Simulation summary

Within r2SCAN+rVV10, rhodium (111) surface, bare before adsorption, with 8.0 × 10¹⁴ F atoms/cm² adsorbed (cell area 0.75 nm²) (remark: r2SCAN+rVV10's magnetism here may be an artefact) is found to have a number of broken back bonds per cell of 0.
hydroxylated α-Al2O3(1-102), with 4.1 terminal OH and 4.1 bridging OH per nm², after adsorbing 4.9 HCl per nm² (cell area 1.22 nm²) was studied in r2SCAN+rVV10 (remark: the starting surface has a lower form), where its number of broken back bonds per cell equals 0.
Within r2SCAN+rVV10, AlN(10-10) whose top Al and N atoms carry one OH and one H respectively, after Br has displaced 2.2 OH per nm² (cell area 0.93 nm²) (remark: the starting surface has a lower form) is found to have a number of broken back bonds per cell of 0.
Within r2SCAN+rVV10, the ZrN(100) surface carrying 4.8 adsorbed sulfur atoms per nm², with no adsorbates beforehand (cell area 0.84 nm²) (remark: a rebuilt layer, which a real surface needn't reach) is found to have a number of broken back bonds per cell of 6.
NH2/NH3-terminated GaN(0001) (3:1, one ligand on every top Ga) after HF adsorption at 7.6 nm⁻² (cell area 1.05 nm²) was studied in r2SCAN+rVV10 (remark: the polar slab has an unscreened field), where its number of broken back bonds per cell equals 0.
Within r2SCAN+rVV10, initially bare hexagonal La2O3(0001), after adsorbing 1.7 HCl per nm² (1.20 nm² cell) is found to have a number of broken back bonds per cell of 0.
Within r2SCAN+rVV10, an otherwise bare anatase TiO2(001) slab carrying 3.1 adsorbed HF per nm² (cell area 1.28 nm²) (remark: a rebuilt layer, which a real surface needn't reach; the starting surface has a lower form) is found to have a number of broken back bonds per cell of 3.
molybdenum (100) surface, bare before adsorption, with 2.5 × 10¹⁴ F atoms/cm² adsorbed (cell area 0.79 nm²) was studied in r2SCAN+rVV10 (remark: r2SCAN+rVV10's magnetism here may be an artefact), where its number of broken back bonds per cell equals 0.
Within r2SCAN+rVV10, the pristine monoclinic WO3(001) slab after adding 0.9 HCl per nm² as adsorbate (cell area 1.08 nm²) is found to have a number of broken back bonds per cell of 0.
Within r2SCAN+rVV10, diamond(100)-(2×1), with one H on each dimer atom, after replacing 11.9 H per nm² by Br (1.01 nm² cell) (remark: a rebuilt layer, which a real surface needn't reach) is found to have a number of broken back bonds per cell of 35.
Within r2SCAN+rVV10, initially bare Si(100), with buckled dimers (p(2×2)), after adsorbing 10.2 S per nm² (1.18 nm² cell) (remark: a rebuilt layer, which a real surface needn't reach) is found to have a number of broken back bonds per cell of 9.